DFT results

Co2Zn2CdSn (Amm2); MACE-MPA-0 (machine-learned potential); polycrystalline shear modulus in the Voigt-Reuss-Hill approximation 48.31 GPa; Hill-averaged Young's modulus 123.2 GPa; ν (Hill average) 0.275; polycrystalline longitudinal elastic wave velocity v$_{l}$ 4.504 km/s; S-wave velocity of the polycrystalline material 2.510 km/s; Θ$_{D}$ (elastic) 321.6 K
NaCa2Ga4 (Immm), -2.25% biaxial strain in the (100) plane, other dimensions held; DFT (r2SCAN); nearest-neighbor distance averaged over all atoms 2.744 Å; smallest first-neighbour distance of calcium 3.059 Å; longest Ca–X distance (X = first-shell neighbor) 3.940 Å
InS (Pnnm), +1.5% uniaxial strain along [001], other dimensions held; GLLB-SC (remark: doubtful: a control may not isolate what it is meant to, or may not be quite as described); electron effective mass m* 0.68 m₀; vs experiment: unstrained InS (orthorhombic, Pnnm): electron mass = 0.4 m_e
Zr$_{4}$Pt$_{2}$NiPd (No. 6); r2SCAN+rVV10; electronic DOS in a window of about ±0.2 eV centered on the Fermi energy 0.706 states/eV per atom
Sn$_{4}$As$_{3}$P (No. 221); DFT (LDA) (remark: doubtful); electronic DOS in a window of about ±0.2 eV centered on the Fermi energy 0.282 states/eV per atom
Co$_{2}$Pt (No. 12), spins parallel; MVS; net magnetization 1.4 μB per atom
Zr$_{2}$AuIn$_{3}$ (No. 166); DFT-PBEsol (remark: doubtful); index of refraction n for 589 nm light 3.485
Au$_{3}$AsS$_{4}$ (No. 31); DFT (r2SCAN); theoretical minimum direct energy gap 0.287 eV